Simulation summary

* GaAlO3 (space group R3m, No. 160), under biaxial strain of -0.5% in the (0001) plane: PBE+D3(BJ) bulk modulus 107 GPa
* Al4PAsSb2 (space group I-42m, No. 121): PBEsol bulk modulus 64 GPa